Simulation summary

[GGA-PBE] BaSrHf2O6 (space group P4/mmm, no. 123), at 6 GPa (remark: doubtful): reciprocal of the direction-averaged inverse hole effective mass = 1.242 m_0
[GFN1-xTB (tight binding)] Ge5Si (space group P2/m, no. 10): Debye temperature from elastic constants = 318.3 K
[PET-OMat-S (machine-learned potential)] Al2AsSb (space group P3m1, no. 156): formation energy = -0.27 eV per atom
[r²SCAN] Zn4SSe3 (space group P-6m2, no. 187): density ρ = 4.814 g/cm3, average nearest-neighbour interatomic distance = 2.369 Å, lattice parameter along the a axis = 4.076 Å, avg. NN distance at the Zn site (5 neighbors) = 2.675 Å